Task: estimate the r²SCAN result for Ni2Al2Ge (#164).
Answer: volume per atom 13.5 Å^3/atom

Task: estimate the r²SCAN result for TaIrGe (#216) (+2.4% (110) biaxial strain).
Answer: volume per atom 18.3 Å^3/atom

Task: estimate the HSE12 result for AlBP2 (P3m1) (at 1.5 GPa).
Answer: computed E_gap 1.33 eV

Task: estimate the DFT-LDA result for CuAlSTe (#24).
Answer: electron effective mass 0.19 m0

Task: estimate the r²SCAN result for Rb2MgSiO4 (#121).
Answer: volume per atom 15.9 Å^3/atom

Task: estimate the r²SCAN+D3(BJ) result for Ba2IrCu (R3m) (at 0.5 GPa) (remark: doubtful).
Answer: Fermi-surface average of v_F 2.864 10⁵ m/s

Task: estimate the r²SCAN result for Hg3Ga3SbAs2Te3 (#8).
Answer: mean density of states in a window of roughly ±0.4 eV centred on E_F 0.064 states/eV per atom and mixing energy relative to HgGaSbTe and HgGaAsTe in the R3m structure -0.885 meV per atom

Q: What does DFT-LDA give for TiNbPd4 (Pmmm) (remark: doubtful: it includes the strain energy of another functional's geometry)?
A: The E_form is -0.54 eV atom⁻¹.